Simulation summary

Compound, Case, Functional, Remark, Decadic logarithm of the rate coefficient in s⁻¹ for reaction out of the adsorbed state at 250 °C
"SiOCH, modeled as methylated amorphous SiO2 with 2.8 Si-CH3 and 1.4 OH per nm²", "reaction benzaldehyde → C7H6O(CH3)* (in which the surface's Si-C bond parts, with what it took from the surface in brackets), 10 Pa gas pressure, 1.45 nm² cell", transition-state theory on optB88-vdW//r2SCAN+rVV10, "r2SCAN+rVV10 missed its lab check on sticking probabilities; a lower, reacted state exists; one patch of a glass that a learned potential made; the slab may have a lower form; with estimated vibrations", -17.1